DFT results

formula; symmetry; functional; result
Y3ZrCo8; R3m; r2SCAN; states at the Fermi level 0.95 per eV per atom
Sc6Ga2N; Fm-3m; r2SCAN; hydrostatic bulk modulus 81.4 GPa